First-principles data

PBEsol on r2SCAN+rVV10 geometries gives a Pbcn ZrO2 (100) slab in vacuum (2 cation layers) (hkl relative to a 5.0 Å × 5.6 Å × 5.2 Å cell, unpassivated) (remark: not checked against measurements; the Pbcn crystal isn't quite a minimum; the film left that phase as it relaxed, and what it became depends on the search) a slab energy in excess of the bulk crystal divided by the total area of both surfaces of 1.144 J/m2, a relative energy ΔE referenced to monoclinic P21/c bulk of 1198.9 meV per cation and a size of the vacuum-level shift from one face to the other of 0.00 eV. r2SCAN+rVV10 gives a free-standing (112) film of 5 cation layers cut from tetragonal (P42/nmc) Hf0.5Zr0.5O2 (indexed on a 3.6 × 3.6 × 5.2 Å cell, Hf and Zr in alternate planes, bare) (remark: not checked against measurements; the film left that phase as it relaxed, and what it became depends on the search) a slab energy in excess of the bulk crystal divided by the total area of both surfaces of 1.889 J/m2, a relative energy ΔE referenced to monoclinic P21/c bulk of 959.8 meV per cation and a size of the vacuum-level shift from one face to the other of 0.00 eV. r2SCAN+rVV10 predicts that a free-standing HfO2 slab (parent phase: polar orthorhombic Pca21, orientation: (001), cation layers: 6) (polar axis: c, cell: 1x2 (52 Å²), adsorbates: OH⁻ (positive face) and H⁺ (negative face), pairs per cell: 3) (remark: not checked against measurements; includes the effect of the field from its faces' net charge) has a slab energy in excess of the bulk crystal and free H2O at 0 K, divided by the total area of both surfaces of 1.055 J/m2 and a total energy referenced to the bulk monoclinic (P21/c) crystal and isolated H2O molecules at T = 0 K of 332.4 meV per cation.